First-principles data

ZrO$_{2}$(001) (monoclinic, clean surface), ordered monolayer of the alcohol C18H38O (R-OH → RO* + H*, R = octadecyl, H* on a surface anion), grafting density 2.48 molecules/nm², 2 per simulation cell by BEEF-vdW on rev-vdW-DF2 geometries (remark: not checked against measurements; the surface may rebuild to a lower form) → per-molecule reaction energy ΔE$_{r}$ (from the uncoated surface and gaseous reactant, ΔE$_{r}$ < 0 favorable) -2.59 eV
Si diffusion along the Σ3 (110) twist grain boundary in bcc W by RPBE (remark: the same calculation in r2SCAN missed its lab check) → relative stability of substitutional Si (energy above the lowest-energy Si state there) 0.00 eV, energy difference between the substitutional Si–vacancy pair on W sites and the most stable state of Si there 2.38 eV
slab of Al$_{0.25}$Ga$_{0.75}$N with Si$_{3}$N$_{4}$-covered polar faces, Al atom (bonded to 1 H at 1.76 Å and 4 N at 1.93 to 1.98 Å; bonded to the added H; 5.8 Å into the Al0.25Ga0.75N from the interface at the metal face (0001) of Al0.25Ga0.75N) at interstitial H (charge -1; 5.1 Å into the Al0.25Ga0.75N from the interface at the metal face (0001) of Al0.25Ga0.75N) in a stack by r2SCAN ΔSCF on HSE06 geometries (remark: atoms' shifts narrowly missed their lab check; one small model of the interface; the frozen core made Al's shifts 12% off in test molecules) → ΔBE(Al 2p) vs. the interior average of defect-free Al$_{0.25}$Ga$_{0.75}$N -0.66 eV
amorphous oxide of In and Ga in the atomic ratio 1:5, O atom (bonded to 3 Ga; 2.72 Å from the defect) at interstitial H (charge +1; as a hydroxyl; nearest metals Ga at 2.4 Å, Ga at 2.5 Å, Ga at 2.6 Å, In at 2.8 Å and Ga at 2.8 Å) by r2SCAN (remark: not checked against measurements; a learned potential made the glass; without the cell's charged background, about 0.2 eV higher per unit of positive charge; with the core hole its sign may differ) → initial-state O 1s core-level shift (CLS) from the mean O binding energy in the defect-free film 0.85 eV, O 1s binding energy shift in the initial-state approximation, relative to the same atom without the defect 0.39 eV
polar orthorhombic Hf$_{0.5}$Zr$_{0.5}$O$_{2}$ (Pca2₁) with C on 3.12% of anion sites, charge-compensated by vacancies on 3.12% of O sites, at zero stress, single quasirandom Hf$_{16}$Zr$_{16}$C$_{2}$O$_{60}$ supercell without domain walls, tensor axes: 1 long axis, 3 along P (P = 0 in fluorite) by HSE06 (remark: not checked against measurements) → 33 component of the piezoelectric strain tensor d -0.4 pm/V, 31 component of the piezoelectric strain tensor d -2.5 pm/V, 32 component of the piezoelectric strain tensor d -1.6 pm/V, 15 component of the piezoelectric strain tensor d -1.4 pm/V, 24 component of the piezoelectric strain tensor d 9.4 pm/V, effective piezoelectric coefficient d33,f of a clamped film along c -1.60 pm/V
rutile GeO$_{2}$, substitutional Ir on the Ge site, net spin moment: 1 μB for charge 0, 0 μB for charge -1 by HSE06 (remark: such energies were too low in their lab check) → vertical PL energy, conduction band electron captured by the defect at q = 0 0.23 eV, E$_{opt}$ (vertical), electron photoionization to the conduction band from charge -1 1.73 eV, vertical transition energy for radiative hole capture, initial charge state -1 2.05 eV, vertical absorption energy for exciting a valence band electron to the defect at charge 0 3.55 eV
Ga$_{2}$O$_{3}$ with an amorphous structure, O atom (neighbours Ga at 1.81 Å (which has 4 O), Ga at 1.86 Å (5 O), Ga at 2.08 Å (4 O); 2.18 Å from the defect) at an O vacancy (charge 0; the missing O was bonded to 3 Ga; nearest metals Ga at 1.4 Å, Ga at 1.7 Å, Ga at 2.3 Å, Ga at 3.0 Å and Ga at 3.6 Å) by r2SCAN with half a core hole (remark: such values missed their lab check; a learned potential made the glass) → E$_{onset}$(with defect) − E$_{onset}$(without defect) for the same atom's O K-edge absorption -0.52 eV, shift in the center of gravity of the O K-edge absorption relative to the same atom without the defect -0.09 eV
a-In–Ga–Zn–O with cation ratio In:Ga:Zn = 5:1:6, O atom (bonded to 1 In, 1 Ga and 2 Zn at 1.87 to 2.15 Å), defect-free, melt-quenched sample 5 by LAK on r2SCAN geometries (remark: such values missed their lab check; a learned potential made the glass) → ¹⁷O quadrupole coupling C_Q (eQV_zz/h) 1.58 MHz
amorphous Ga-Zn oxide (Ga:Zn = 5:1), Ga atom (bonded to 4 O at 1.81 to 1.92 Å), defect-free, quenched sample 3 by LAK on r2SCAN geometries (remark: such values missed their lab check; a learned potential made the glass) → nuclear quadrupole coupling constant C_Q of ⁷¹Ga 20.2 MHz
Ru (P6$_{3}$/mmc, No. 194), W impurity on the (0001) surface, W replacing a surface-layer Ru atom halfway across the terrace, one for every 8.1 Å of step, close-packed, square-faceted A step on unreconstructed vicinal (01$\bar{1}$9) with alternating A and B steps an average of 10.5 Å apart by RPBE on rescaled PBEsol geometries → W magnetic moment 0.0 μB
gaseous BH(NH2)2, name: diaminoborane by binary-encounter-Bethe (BEB) theory on G0W0 levels//ωB97X-D3(BJ) (remark: this method missed its lab check) → maximum total electron ionization cross section σ$_{max}$ 7.86 Å²
Ir (Fm$\bar{3}$m, No. 225), S occupying an off-center position inside the Ir vacancy, 108-atom host supercell by r2SCAN → intermediate eigenvalue of the elastic dipole tensor 4.5 eV, largest eigenvalue of the elastic dipole tensor 6.8 eV
zinc-blende-structure ZnS(110), clean, etch step *Zn + *SH + HBr(g) → *Zn-Br + H2S(g) (HBr turning SH into H2S; once the site has reacted with 1 HBr), surface area of 1.22 nm² per cell by transition-state theory on rev-vdW-DF2//r2SCAN+rVV10 (remark: not checked against measurements; a higher saddle may lie on the way; a lower path may exist; the barrier may be largely the molecule's release from another site; the saddle may be that of another motion) → log10 r (r in s⁻¹ per free site) from the gas phase at 1 Torr, 25 °C -2.9, log10 r (r in s⁻¹ per free site) from the gas phase at 1 Torr, 250 °C -0.3, log10 r (r in s⁻¹ per free site) from the gas phase at 1 Torr, 600 °C 1.2, log10 k$_{ads}$→TS (s⁻¹) at 25 °C, adsorbed state as reactant -2.3, log10 k$_{ads}$→TS (s⁻¹) at 250 °C, adsorbed state as reactant 4.5, log10 k$_{ads}$→TS (s⁻¹) at 600 °C, adsorbed state as reactant 8.1
free-standing (100) slab of polar orthorhombic (Pca21) ZrO$_{2}$ with 6 cation layers, polar axis along c, 1×2 supercell, clean surfaces, 2 Sc substituting for Zr in the outermost cation layer, 1 O vacancy, both per 51 Å² supercell by r2SCAN+rVV10 (remark: not checked against measurements; the doped film is only metastable; the k-mesh can miss a band edge) → ionisation energy at the face closer to the dopants 7.31 eV, ionization energy I of the face farther from the dopants 7.58 eV, electron affinity (EA) at the face closest to the dopants 3.30 eV, electron affinity χ on the far side of the film 3.57 eV, calculated bandgap (counting any surface states) 4.0 eV
amorphous oxide of In and Ga in the atomic ratio 1:2, O atom (bonded to 1 In and 3 Ga at 1.85 to 2.46 Å), defect-free, melt-quenched sample 5 by LAK on r2SCAN geometries (remark: such values missed their lab check; a learned potential made the glass; the sign means little, as η is near 1) → ¹⁷O quadrupole coupling C_Q (eQV_zz/h) -4.02 MHz
VN (P$\bar{6}$m2, No. 187), Hf diffusing by the vacancy mechanism, occupying the V lattice site, associated with a missing V atom by optB86b-vdW on r2SCAN geometries (remark: not checked against measurements; a structure wasn't relaxed in its final electronic state; activation energies built on it missed their lab check) → E$_{m}$ in the (001) plane 2.81 eV, upper limit on the migration energy for diffusion in all three dimensions 3.02 eV, maximum saddle-point energy of the dopant-moving jumps, with the lowest dopant–vacancy pair as zero 2.14 eV
the reaction Rh(C2H4)2(acac)* → Rh(CH3C(O)CHC(CH2)O)(C2H4)2* + H* on Rh(111) precovered with 7.6 CO per nm², 1.57 nm² cell, acac: acetylacetonate by RPBE//rev-vdW-DF2 (remark: any barrier to entering the layer is left out) → energy of the activated complex relative to the reactant in the gas phase 3.25 eV
4H-SiC, substitutional Sc on the Si site paired with substitutional Ga on the Si site, 4H polytype, charge -1, spin 1/2, on the hexagonal site of Si and the quasi-cubic site of Si, about Cs symmetry, nucleus: Ga with 4 C at 1.98 to 2.00 Å, part of the defect, 2.0 Å from the atom with the most spin by HSE06 (remark: the isotropic part lacks core polarization) → ⁶⁹Ga isotropic hyperfine coupling -88.5 MHz, ⁶⁹Ga anisotropic hyperfine parameter b (A∥ = a + 2b) 4.32 MHz
amorphous InGaZnO$_{4}$ quenched at 3 K/ps, O atom (neighbours Ga at 1.85 Å (which has 5 O), Zn at 1.92 Å (4 O), In at 2.22 Å (6 O)), pristine, quenched model 5, 1 eV broadening, energies calibrated against the measured ZnO peak by r2SCAN with half a core hole (remark: such values missed their lab check; a learned potential made the glass) → O K-edge onset energy (σ = 0.25 Mb) 531.99 eV, center of gravity of the O K-edge absorption from 528 to 548 eV 538.54 eV, energy position of peak 1 of 3 in the O K-edge X-ray absorption near-edge structure 534.3 eV, hν at the 2nd of 3 O K-edge absorption maxima 536.8 eV, O K-edge photoabsorption peak location (no. 3 of 3) 544.1 eV
the gas-phase protolysis NbH3Cp2 + HCl → NbH2Cp2Cl + H2 by transition-state theory with Eckart tunneling on ωB97M-V//ωB97X-D3(BJ) (remark: this method missed its lab check on rates) → log10 P$_{rxn}$ (per collision, T = 100 °C, high-pressure limit) -12.8, log10 P$_{rxn}$ (per collision, T = 200 °C, high-pressure limit) -10.8, log10 P$_{rxn}$ (per collision, T = 300 °C, high-pressure limit) -9.4, log10 P$_{rxn}$ (per collision, T = 400 °C, high-pressure limit) -8.5
tetragonal rutile SnO$_{2}$, substitutional Ru on the Sn site, net spin moment: 3 μB for charge +1, 2 μB for charge 0 by HISS + one-dimensional multiphonon theory with HSE06 coupling (remark: other routes probably dominate; depends on where the coupling is taken; such values missed their lab check badly, and real capture can be far faster) → hole capture cross section by direct multiphonon emission at 300 K for the defect in charge state 0 3.7e-20 cm²
diamond-cubic Ge (Fd$\bar{3}$m, No. 227), interstitial H paired with a substitutional In impurity, at the measured lattice, charge 0, atom: In with 1 H at 1.88 Å and 3 Ge at 2.52 to 2.55 Å, part of the defect by r2SCAN → ground-state Bader charge of In 0.48 e
a-SiO$_{2}$ surface with an areal OH density of 4.1 × 10¹⁴ cm⁻², reaction O-H* + O-Nb(OEt)4* → (O)2Nb(OEt)3* + EtOH (later ligand exchange; following O-H* + Nb(OEt)5 → O-Nb(OEt)4* + EtOH; the grafted Nb is bonded to one O and one OH of the surface), in-plane supercell area of 1.45 nm² by r2SCAN+rVV10 (remark: one patch of a glass that a learned potential made) → saddle-point distance R(H···O) of the bond formed in the reaction 1.28 Å, saddle-point distance R(O···H) of the bond broken in the reaction 1.15 Å, saddle-point distance R(Nb···O) of the bond broken in the reaction 2.10 Å, lower limit on ν$_{i}$ of the TS imaginary mode 636 cm^-1
O-vacancy–2H complex near the interface of a Si$_{4}$O$_{5}$N$_{2}$ overlayer on Si(001), 4.7 angstroms inside the Si$_{4}$O$_{5}$N$_{2}$ (amorphous) from interface 1 by HSE06 (remark: one site in one model; shallow levels aren't counted; its depth differs with its charge) → single stable charge state over the full range of E$_{F}$ in the Si gap 0.00 e
RuSi (Pm-3m), dissolved Zn, rich limits set by the pure elements or spontaneous vacancies, ignoring other compounds by optB86b-vdW on r2SCAN geometries (remark: the same calculation in r2SCAN missed its lab check; this route is in doubt) → equilibrium activation energy Q for diffusion via Ru vacancies in the Ru-rich limit, measured from its lowest-energy site 7.59 eV, equilibrium activation energy for diffusion by the Ru vacancy mechanism, relative to its most stable site (Si-rich limit) 5.78 eV
clean ZrN(100) surface after uptake of 19.1 O atoms/nm², removal of one surface atom as Zr(g), surface area of 0.84 nm² per cell by rev-vdW-DF2//r2SCAN+rVV10 (remark: not checked against measurements; a rebuilt layer, which a real surface needn't reach; an upper bound; the slab may be too thin) → energy of removal at the most favourable site found, using surface ligands where any are needed 13.74 eV
Si(001)–HfO$_{2}$ interface, O atom (bonded to 1 Si at 1.59 Å and 1 Hf at 2.08 Å with an angle of 143°; 3.4 Å from the defect's centre; 1.0 Å into the amorphous HfO2 from the interface) at a Si dangling bond (backed by two Si and one O) with P in place of the Si (charge -2; 0.4 Å into the Si from the interface) in a stack by r2SCAN ΔSCF on HSE06 geometries (remark: atoms' shifts narrowly missed their lab check; one small model of the interface; includes a wider rearrangement of the stack) → ΔBE (O 1s, same atom, with defect minus without) -1.94 eV
a-In–Ga–Zn–O with cation ratio In:Ga:Zn = 3:1:1, O atom (neighbours Ga at 1.88 Å (which has 5 O), Ga at 2.00 Å (5 O), In at 2.17 Å (6 O)), pristine, quenched model 5, 1 eV broadening, energies calibrated against the measured ZnO peak by r2SCAN with a full core hole (remark: not checked against measurements; a learned potential made the glass) → O K-edge σ$_{abs}$ at peak 1 of 2 1.41 Mb, cross section at the 2nd of 2 maxima in the O K-edge NEXAFS 0.71 Mb
the reaction TaNI4* + H* → TaNI3* + HI* on N-terminated ε-TaN(10-11) by harmonic transition-state theory on RPBE//rev-vdW-DF2 (remark: the path's real top is probably higher; only an estimate, as no saddle converged) → log10 of the reverse rate constant in s⁻¹ at 300 °C, per site at unit coverages 1.2
an O vacancy with added F near the interface of SiO2 on 4H-SiC(11-20), 0.6 Å into the amorphous SiO2 from interface 1 by r2SCAN (remark: one site in one model; a metastable level in HSE06; the same calculation in HSE06 missed its lab check) → ε(+1/0) − E$_{VBM}$, 4H-SiC 2.41 eV, ε(0/-1) − E$_{VBM}$, 4H-SiC 1.44 eV
first intermediate in the aqueous oxidation of the Ge-Ge bond of Ge(OH)F2-GeH3 (a cluster model of germanium) by H2O2, 3 further explicit waters, etchant at 1 mol/L, multistep oxidation; at this point: with the bond broken and nothing in its place by B3LYP-D4/C-PCM → distance between the central Ge and the leaving Ge 5.435 Å
B4 ZnO, substitutional Pt on the Zn site, neutral defect with 2 unpaired electrons, Pt moved off its site, 1 × 10²⁰ defects per cm³, directionally averaged by PBEsol (partly with r2SCAN force constants) + T-matrix and Boltzmann transport (remark: the same calculation in r2SCAN missed its lab check; leaves out scattering by the defect's spin or reorientation; sensitive to a small gap between the defect's levels) → lattice thermal conductivity at 300 K with a boundary scattering length of 20 nm 8.24 W/(m·K), lattice thermal conductivity at 300 K with a boundary scattering length of 100 nm 13.4 W/(m·K), lattice thermal conductivity at 300 K with a boundary scattering length of 1000 nm 17.8 W/(m·K)